First-principles data

RPBE run on Cu (Fm-3m), under a constant hydrostatic pressure of 4 GPa, in tension along [100], other stresses relaxed, stress and strain counted from the hydrostatic state (remark: past the first instability in r2SCAN) finished: true tensile stress (at 10% tensile strain) = 9.61 GPa, true tensile stress (at 12.5% tensile strain) = 12.1 GPa, true tensile stress (at 15% tensile strain) = 14.6 GPa, true tensile stress (at 17.5% tensile strain) = 16.9 GPa, true tensile stress (at 20% tensile strain) = 19.0 GPa, true tensile stress (at 22.5% tensile strain) = 20.8 GPa
RPBE run on CoSi2 (Fm-3m), fluorite-type structure, in tension along [111], other stresses relaxed finished: true tensile stress (at 9.4% tensile strain) = 9.99 GPa, true tensile stress (at 10% tensile strain) = 10.3 GPa, true tensile stress (at 12.5% tensile strain) = 14.3 GPa, true tensile stress (at 15% tensile strain) = 18.4 GPa, true tensile stress (at 17.5% tensile strain) = 21.9 GPa, true tensile stress (at 20% tensile strain) = 24.8 GPa
RPBE run on GaN (P63mc), ordered alloy with Al on 1 of 2 Ga sites, wurtzite structure, neutral GaAlN2 cell of symmetry P3m1, Al fills whole (0001) planes, in tension along [0001], other stresses relaxed finished: true tensile stress (at 1% tensile strain) = 3.24 GPa, true tensile stress (at 2.5% tensile strain) = 8.06 GPa, true tensile stress (at 5% tensile strain) = 15.7 GPa, true tensile stress (at 7.5% tensile strain) = 22.4 GPa, true tensile stress (at 10% tensile strain) = 27.5 GPa, true tensile stress (at 12.5% tensile strain) = 30.2 GPa
PBEsol run on silica (P3_121, #152), alpha-quartz form, [2-1-10] tensile test, cell otherwise relaxed finished: true tensile stress (at 1% tensile strain) = 0.70 GPa, true tensile stress (at 2.5% tensile strain) = 1.73 GPa, true tensile stress (at 5% tensile strain) = 3.86 GPa, true tensile stress (at 7.5% tensile strain) = 6.62 GPa, true tensile stress (at 10% tensile strain) = 9.88 GPa, true tensile stress (at 12.5% tensile strain) = 13.4 GPa
PBEsol run on nickel monosilicide (Pnma, #62), MnP structure with b < a < c, under uniaxial tensile stress in the [100] direction (remark: not well converged with the k-mesh, so an early peak may not be real) finished: true tensile stress (at 7.5% tensile strain) = 4.80 GPa, true tensile stress (at 8.1% tensile strain) = 4.90 GPa, true tensile stress (at 8.8% tensile strain) = 4.98 GPa, true tensile stress (at 9.4% tensile strain) = 5.17 GPa, true tensile stress (at 10% tensile strain) = 5.47 GPa, true tensile stress (at 12.5% tensile strain) = 8.17 GPa
r2SCAN run on tungsten disilicide (I4/mmm, #139), C11b, tension ∥ [110], all other σ_ij = 0 (remark: past the first instability in r2SCAN) finished: true tensile stress (at 27.5% tensile strain) = 42.2 GPa
PBEsol run on tantalum nitride (P-6m2, #187), WC structure, under uniaxial tensile stress along [10-10] finished: true tensile stress (at 15% tensile strain) = 62.2 GPa, true tensile stress (at 17.5% tensile strain) = 66.0 GPa, true tensile stress (at 20% tensile strain) = 67.1 GPa, true tensile stress (at 22.5% tensile strain) = 66.3 GPa, true tensile stress (at 25% tensile strain) = 56.9 GPa
PBEsol run on silicon (Fd-3m, #227), periodically ordered alloy containing 1 Sn_Si per 16 Si lattice sites, neutral Si15Sn supercell, space group F-43m, uniaxial tension along [111], all other stress components relaxed finished: true tensile stress (at 15% tensile strain) = 17.7 GPa, true tensile stress (at 17.5% tensile strain) = 18.2 GPa, true tensile stress (at 20% tensile strain) = 17.8 GPa, true tensile stress (at 22.5% tensile strain) = 16.4 GPa
PBEsol run on nickel monoaluminide (Pm-3m, #221), pulled along [111] under a steady isostatic pressure of 4 GPa, otherwise free to deform, stress and strain zeroed after pressurization (remark: past the first instability in r2SCAN) finished: true tensile stress (at 15% tensile strain) = 24.2 GPa, true tensile stress (at 17.5% tensile strain) = 25.0 GPa, true tensile stress (at 20% tensile strain) = 25.6 GPa, true tensile stress (at 22.5% tensile strain) = 25.9 GPa, true tensile stress (at 25% tensile strain) = 26.0 GPa, true tensile stress (at 27.5% tensile strain) = 25.8 GPa
PBEsol run on aluminum oxide (R-3c, #167), corundum lattice, loaded perpendicular to (0001) at constant lateral cell dimensions (remark: past the first instability in r2SCAN) finished: true tensile stress (at 15% tensile strain) = 54.1 GPa, true tensile stress (at 18% tensile strain) = 59.5 GPa, true tensile stress (at 19.3% tensile strain) = 59.8 GPa, true tensile stress (at 21% tensile strain) = 59.2 GPa, true tensile stress (at 24% tensile strain) = 52.4 GPa
PBEsol run on ruthenium (Fm-3m, #225), under uniaxial tension along [100], all other stress components relaxed (remark: past the first instability in r2SCAN) finished: true tensile stress (at 22.5% tensile strain) = 51.6 GPa, true tensile stress (at 25% tensile strain) = 51.5 GPa, true tensile stress (at 27.5% tensile strain) = 51.2 GPa, true tensile stress (at 30% tensile strain) = 50.8 GPa, true tensile stress (at 32.5% tensile strain) = 49.3 GPa
r2SCAN run on GaAs (F-43m), ordered alloy with Si on 1 of 8 Ga sites, neutral Ga7SiAs8 cell of symmetry F-43m, in tension along [111], other stresses relaxed finished: true tensile stress (at 15% tensile strain) = 11.5 GPa, true tensile stress (at 17.5% tensile strain) = 11.8 GPa, true tensile stress (at 18.8% tensile strain) = 11.7 GPa, true tensile stress (at 20% tensile strain) = 10.7 GPa
RPBE run on hafnia (P2_1/c, #14), baddeleyite, a < b < c, β = 100°, uniaxial strain perpendicular to (100), transverse lattice vectors fixed (remark: past the peak, where the crystal may have given way) finished: true tensile stress (at 8.2% tensile strain) = 10.4 GPa
PBEsol run on MoSi2 (I4/mmm), C11b structure, under a constant hydrostatic pressure of 4 GPa, in tension along [001], other stresses relaxed, stress and strain counted from the hydrostatic state finished: true tensile stress (at 1% tensile strain) = 5.00 GPa, true tensile stress (at 2.5% tensile strain) = 11.7 GPa, true tensile stress (at 5% tensile strain) = 20.9 GPa, true tensile stress (at 7.5% tensile strain) = 27.6 GPa, true tensile stress (at 10% tensile strain) = 32.5 GPa
PBEsol run on aluminum nitride (P6_3mc, #186), periodically ordered alloy containing 1 Sc_Al per 6 Al lattice sites, wurtzite, charge-neutral Al5ScN6 supercell, space group P31m, uniaxial tension along [0001], other stress components relaxed finished: true tensile stress (at 1% tensile strain) = 2.21 GPa, true tensile stress (at 2.5% tensile strain) = 5.80 GPa, true tensile stress (at 5% tensile strain) = 12.2 GPa, true tensile stress (at 7.5% tensile strain) = 18.7 GPa, true tensile stress (at 10% tensile strain) = 25.0 GPa, true tensile stress (at 12.5% tensile strain) = 30.5 GPa
PBEsol run on Ge (Fd-3m), in uniaxial strain normal to (110), lateral lattice held finished: true tensile stress (at 1.2% tensile strain) = 1.59 GPa, true tensile stress (at 3% tensile strain) = 3.72 GPa, true tensile stress (at 6% tensile strain) = 6.81 GPa, true tensile stress (at 9% tensile strain) = 9.20 GPa, true tensile stress (at 12% tensile strain) = 11.0 GPa, true tensile stress (at 15% tensile strain) = 12.6 GPa
PBEsol run on aluminum (Fm-3m, #225), pulled along [100] under a steady isostatic pressure of 4 GPa, otherwise free to deform, stress and strain zeroed after pressurization finished: true tensile stress (at 1% tensile strain) = 0.92 GPa, true tensile stress (at 2.5% tensile strain) = 2.27 GPa, true tensile stress (at 5% tensile strain) = 4.38 GPa, true tensile stress (at 7.5% tensile strain) = 6.35 GPa, true tensile stress (at 10% tensile strain) = 8.19 GPa, true tensile stress (at 12.5% tensile strain) = 9.79 GPa
r2SCAN run on titanium nitride (Fm-3m, #225), under uniaxial tension along [110], all other stress components relaxed (remark: past the first instability in r2SCAN) finished: true tensile stress (at 30% tensile strain) = 55.2 GPa, true tensile stress (at 32.5% tensile strain) = 55.5 GPa, true tensile stress (at 35% tensile strain) = 55.6 GPa, true tensile stress (at 37.5% tensile strain) = 55.5 GPa, true tensile stress (at 40% tensile strain) = 55.1 GPa, true tensile stress (at 42.5% tensile strain) = 54.4 GPa
RPBE run on silicon nitride (P6_3/m, #176), β-Si3N4 structure, uniaxial tensile stress along [0001] finished: true tensile stress (at 1% tensile strain) = 4.67 GPa, true tensile stress (at 2.5% tensile strain) = 11.1 GPa, true tensile stress (at 5% tensile strain) = 20.7 GPa, true tensile stress (at 7.5% tensile strain) = 28.9 GPa, true tensile stress (at 10% tensile strain) = 35.6 GPa, true tensile stress (at 12.5% tensile strain) = 41.0 GPa
r2SCAN run on titanium disilicide (Fddd, #70), structure type C54, axis convention c > a > b, tensile axis [110], other σ_ij = 0 finished: true tensile stress (at 17.5% tensile strain) = 11.6 GPa
PBEsol run on molybdenum (Im-3m, #229), uniaxial strain ⊥ (111), zero transverse strain (remark: past the first instability in r2SCAN) finished: true tensile stress (at 15% tensile strain) = 36.4 GPa, true tensile stress (at 18% tensile strain) = 39.4 GPa, true tensile stress (at 21% tensile strain) = 42.0 GPa, true tensile stress (at 24% tensile strain) = 44.0 GPa, true tensile stress (at 27% tensile strain) = 45.5 GPa, true tensile stress (at 30% tensile strain) = 46.3 GPa
r2SCAN run on germanium telluride (R3m, #160), polar rhombohedral structure, in tension along [0001], other stresses relaxed finished: true tensile stress (at 8.8% tensile strain) = 1.16 GPa, true tensile stress (at 10% tensile strain) = 1.20 GPa, true tensile stress (at 11% tensile strain) = 1.23 GPa, true tensile stress (at 12.5% tensile strain) = 1.19 GPa, true tensile stress (at 15% tensile strain) = 1.17 GPa
RPBE run on LiTaO3 (R3c), LiNbO3-type structure, in uniaxial strain normal to (10-10), lateral lattice held finished: true tensile stress (at 6.4% tensile strain) = 6.77 GPa, true tensile stress (at 6.8% tensile strain) = 6.65 GPa, true tensile stress (at 7.5% tensile strain) = 6.52 GPa, true tensile stress (at 9% tensile strain) = 6.14 GPa
PBEsol run on ruthenium aluminide (Pm-3m, #221), pulled along [100] under a steady isostatic pressure of 4 GPa, otherwise free to deform, stress and strain zeroed after pressurization finished: true tensile stress (at 15% tensile strain) = 24.8 GPa, true tensile stress (at 16.2% tensile strain) = 24.4 GPa, true tensile stress (at 17.5% tensile strain) = 23.2 GPa